orthorhombic Zr3O3N2 [Cmcm], point defect O_N, in the growth regime where the defect forms most readily by r2SCAN with HSE06 band edges (remark: further charges may be stable) -> formation energy at the VBM for charge state +1 -2.49 eV
monoclinic BaBi2B4O10 [P21/c], vanadium at the bismuth position, 4e site, x = 0.27, y = 0.65, z = 0.63, in the growth limit that most favours the defect by r2SCAN with HSE06 band edges -> formation energy at the VBM for charge state +2 -2.61 eV, formation energy at the VBM for charge state +1 -0.51 eV, formation energy at the VBM for charge state 0 1.68 eV, formation energy at the VBM for charge state -1 4.97 eV, formation energy at the VBM for charge state -2 9.68 eV, formation energy at the VBM for charge state -3 13.30 eV